{"compound": "HfO2 (amorphous, 6.7 surface OH per nm²)", "system": "O atom (bonded to Mo) of intact adsorbed MoOCl4, coverage 0.84 per nm²", "method": "r²SCAN on r²SCAN+rVV10 geometries", "remark": "one small patch, and a learned potential made the glass; at best metastable, as a reacted form is lower; a bond of the surface opens; less sure, as electrons probably drifted into a level that the hole pulls down", "final-state Bader charge of O, including the core-hole charge [e]": -0.52, "gain in QTAIM electron population of the adsorbate due to the core hole (exaggerates the charge transfer)": 0.29}
{"compound": "SiO2 (amorphous, 4.1 surface OH per nm²)", "system": "surface O atom (bonded to N of the adsorbate; 0.3 Å above the adsorbate-free surface's top heavy atom) beside reacted NF3 (split into FNO (with O from the slab, with no bond to the surface) and 2 × F (on Si)), coverage 0.69 per nm²", "method": "r²SCAN on r²SCAN+rVV10 geometries", "remark": "one small patch, and a learned potential made the glass; the surface is metastable, as it has a lower form; other products may be lower", "Bader charge on O in the ground state [e]": -0.53}